Calculated properties

Within r²SCAN+rVV10, the reaction Sn-O + H2O → Sn-OH + H-O of one molecule with one Sn-O bond in a-SnO2 (at one 2.04 Å bond picked as typical, with the attacked Sn bonded to 7 O, and the leaving O to 3 Sn at angles of 109° and 133° to the bond, with the molecule beside it, before it reacts) (remark: a learned potential made the glass; other bonds change too) is found to have a Bader atomic charge Q of the attacked tin centre of 2.54 e, a Bader charge on the leaving O atom of -1.25 e, a Bader charge on the O atom of the molecule of -1.36 e and a Bader charge q(H) of the transferred atom of 0.66 e.